{"formula": "clean (2 × 1) Si(001) surface", "case": "band of the bend of SiH bonded to three Si (2 modes per cell) at the reacting site after the step SbH3(g) → SbH2* + H* (at the two atoms of one dimer (bare Si and bare Si)), 2.4 nm² cell", "xc": "PBEsol", "remark": "not checked against measurements; the product may have lower forms; rough, from few k-points", "IR intensity per cell summed over both in-plane directions [km/mol]": 850}
{"formula": "(101) surface of α-cristobalite SiO2 with 4.9 NH2 groups per nm²", "case": "band of the rock of NH2 bonded to Si (mixed with the motion of the slab's own bonds; Si-N stretch of NH2 bonded to Si; 9 modes per cell), 1.6 nm² cell", "xc": "rev-vdW-DF2", "remark": "not checked against measurements; one of several forms of this termination", "infrared intensity I⊥ (per cell, field perpendicular to the surface plane) [km/mol]": 390}
{"formula": "hydroxyl-covered (0001) face of alpha-Al2O3 with 15.3 bridged OH groups/nm²", "case": "band of the Si-H stretch of SiH2 bonded to Cl and O (2 modes per cell) at the reacting site after the step O-H* + SiH2Cl2 → O-SiH2Cl* + HCl, 1.4 nm² cell", "xc": "PBEsol", "remark": "not checked against measurements; the product may have lower forms", "infrared intensity I⊥ (per cell, field perpendicular to the surface plane) [km/mol]": 4.0}
{"formula": "β-Si3N4(0001) with 6.0 Si-H and 6.0 NH per nm²", "case": "band of the bend of NH bonded to two Si (mixed with the antisymmetric Si-N stretch of NH bonded to two Si; 9 modes per cell), 1.5 nm² cell", "xc": "PBEsol", "remark": "not checked against measurements", "infrared intensity I⊥ (per cell, field perpendicular to the surface plane) [km/mol]": 150}